LiIrGa2 (space group Fm-3m) by r²SCAN+rVV10 -> density 10.37 g/cm³, cohesive energy 4.35 eV/atom, states at Fermi level 0.352 per eV per atom
NdVO3 (space group Pnma) by DFT (r2SCAN) -> density 6.85 g/cm³, energy above competing phases -92 meV/atom; vs observed: density 6.868 g/cm³ (perovskite, from unit-cell volume)
Ta2GaN (space group P63/mmc) by DFT (r2SCAN) -> density 13.59 g/cm³, energy above competing phases 132 meV/atom, cohesive energy 6.60 eV/atom, states at Fermi level 0.29 per eV per atom
pyrite-type NiSe2 (space group Pa-3) by DFT (r2SCAN) -> density 6.55 g/cm³, cohesive energy 3.56 eV/atom; vs observed: density 6.7948 g/cm³ (300 K)